DFT results

ordered PdGe0.5Si0.5 (No. 26) by DFT-PBE -> formation energy -0.5 eV atom⁻¹
ordered Cs0.75Rb0.25Cl0.25I0.75 (No. 166), (10-10)-plane biaxial strain: -2% by HSE06@PBE -> computed minimum direct band gap 4.699 eV
YLuO3 (No. 155), (11-20)-plane biaxial strain: -1% by DFT-PBE -> electron effective mass 0.44 mₑ
ordered Hf0.2Ti0.8Se2 (No. 164), (0001)-plane biaxial strain: -1.6% by PBE+D3(BJ) (remark: doubtful: the average over energy may be far from the value at the Fermi level itself, and can even change the other way) -> DOS within ~0.4 eV of EF 0.304 states/eV per atom